A Ga atom (bonded to 4 O; 3.88 Å from the defect) at interstitial H (charge -1; as a hydroxyl; nearest metals Zn at 2.4 Å, Zn at 2.4 Å, In at 2.5 Å, Ga at 2.6 Å and In at 2.6 Å) in a-InGaZnO₄ cooled at a rate of 270 × 10¹² K/s was studied in DFT-r2SCAN (remark: not checked against measurements; a learned potential made the glass; metals trap two of the electrons, and in HSE06 such forms are almost never as stable as charge +1; without the cell's charged background, about 0.2 eV higher per unit of positive charge; with the core hole its sign may differ), where its ΔEB(Ga 1s, initial state) with respect to the pristine-film Ga average equals 0.16 eV and its defect-induced initial-state shift in the Ga 1s binding energy of the same atom equals -0.02 eV.